Simulation summary

According to SOGGA, a neutral Ti vacancy (6-fold site) in Ti3ZnC2 (P63/mmc) (48-atom cell) has a density of states within about 0.4 eV of the Fermi level of 0.589 states/eV per atom.
According to HSE06, Al substituting for Ga in Au2GaSn2 (Cmc21) (1 in 6) has a density of states within about 0.4 eV of the Fermi level of 0.234 states/eV per atom.
According to PBEsol, Nb2Pt9Au (P4/mmm) has a density of states within about 0.4 eV of the Fermi level of 0.521 states/eV per atom.
At the r2SCAN level, a neutral N vacancy in Ca6Mg2N (Fm-3m) (simulation box of 36 atoms) shows a density of states within about 0.4 eV of the Fermi level of 0.790 states/eV per atom.
At the r2SCAN+SOC level, Ga substituting for Zn in CuZnAs (F-43m) (site fraction 1/8) shows a density of states within about 0.4 eV of the Fermi level of 0.224 states/eV per atom.
According to PBEsol, Zn substituting for Pt (site 2 of 3) in tetragonal Pt3Al (P4/mbm) (site fraction 1/24) has a density of states within about 0.4 eV of the Fermi level of 0.454 states/eV per atom.
At the r2SCAN+rVV10 level, Sn substituting for Co in cubic Laves phase NbCo2 (site fraction 1/16) shows a density of states within about 0.4 eV of the Fermi level of 1.351 states/eV per atom.
According to PBEsol, Ga substituting for Si in ordered TaNiGe0.5Si0.5 (Pmc2_1) (site fraction 1/4) has a density of states within about 0.4 eV of the Fermi level of 0.572 states/eV per atom.
According to HSE03, Nb11Mo (Cmmm) has a density of states within about 0.4 eV of the Fermi level of 1.194 states/eV per atom.
At the r2SCAN+SOC level, Ca substituting for Sr in SrPd4Ag (F-43m) (1 in 4) shows a density of states within about 0.4 eV of the Fermi level of 0.568 states/eV per atom.
According to r2SCAN, Zr substituting for La in La3HfSb5 (P6_3/mcm) (site fraction 1/12) (remark: doubtful: the average over energy may be far from the value at the Fermi level itself, and can even change the other way) has a density of states within about 0.4 eV of the Fermi level of 0.286 states/eV per atom.
According to HSE12s, a neutral Ir-on-Zn antisite defect in IrRh6Zn (P4/mmm) (simulation box of 32 atoms) has a density of states within about 0.4 eV of the Fermi level of 0.668 states/eV per atom.
At the SCAN+rVV10 level, In substituting for Al in V2Rh9Al (P4/mmm) (site fraction 1/4) shows a density of states within about 0.4 eV of the Fermi level of 0.751 states/eV per atom.
At the r2SCAN level, a neutral Al vacancy (site 4 of 5) in Ti3CoAl8 (P2/m) (simulation box of 24 atoms) shows a density of states within about 0.4 eV of the Fermi level of 0.559 states/eV per atom.
According to HSE06, Ti substituting for Hf (next to 6 N) in Hf2VCN2 (P3m1) (site fraction 1/8) (remark: doubtful: the cells may differ in a second way, such as a distortion that only some of them made, so their differences needn't come from the stated change) has a density of states within about 0.4 eV of the Fermi level of 0.257 states/eV per atom.
At the r2SCAN level, VMnRuCo (F-43m) shows a density of states within about 0.4 eV of the Fermi level of 0.485 states/eV per atom, a spin polarisation near the Fermi level of 55.66 % and a largest spin moment on one atom of 3.594 μB.
According to HSE06, Sb substituting for Si in LiNi2Si (Fm-3m) (site fraction 1/8) has a density of states within about 0.4 eV of the Fermi level of 0.397 states/eV per atom.
According to r2SCAN, a neutral Mg vacancy in MgCrPd6 (P4/mmm) (simulation box of 32 atoms) has a density of states within about 0.4 eV of the Fermi level of 0.994 states/eV per atom, a net spin moment of the cell of 0.011 μB and a largest spin moment on one atom of 3.497 μB.
According to HSE06, Os substituting for Ru (site 1 of 3) in Sc6Ru5Fe (C2/m) (site fraction 1/10) has a density of states within about 0.4 eV of the Fermi level of 0.460 states/eV per atom, a spin polarisation near the Fermi level of -9.67 %, a net spin moment of the cell of 4.745 μB and a largest spin moment on one atom of 3.157 μB.
At the LDA level, Cu substituting for Ta in TaSi2 (P3_212) (site fraction 1/9) shows a density of states within about 0.4 eV of the Fermi level of 0.292 states/eV per atom.
At the rMS-RPBEl level, Au substituting for Pd (12-fold site) in YPd5Si (P4/mmm) (site fraction 1/20) shows a density of states within about 0.4 eV of the Fermi level of 0.178 states/eV per atom.
At the r2SCAN level, a neutral Ge vacancy in LaNiGe (P4/nmm) (simulation box of 24 atoms) shows a density of states within about 0.4 eV of the Fermi level of 0.774 states/eV per atom.
At the HISS level, LaRhGa3 (I4mm) shows a density of states within about 0.4 eV of the Fermi level of 0.443 states/eV per atom.
At the r2SCAN+SOC level, Si substituting for Ga (8-fold site) in CaRhGa3 (I4mm) (site fraction 1/15) shows a density of states within about 0.4 eV of the Fermi level of 0.444 states/eV per atom.